Computed values

Task: estimate the DFT-PBEsol result for Be2 Sn1 Te5 Zn2 (Imm2).
Answer: average volume per atom 27.3 Å³/atom

Task: estimate the r²SCAN+D3(BJ) result for Ag1 F6 K1 Rb1 Rh1 (F-43m).
Answer: average volume per atom 15.9 Å³/atom

Task: estimate the SG4 result for GaAl4N5 (Imm2).
Answer: average volume per atom 10.6 Å³/atom

Task: estimate the PET-MAD-S 1.6 (machine-learned potential) result for Al1 C4 Nb6 Ru1 (P-6m2).
Answer: average volume per atom 13.3 Å³/atom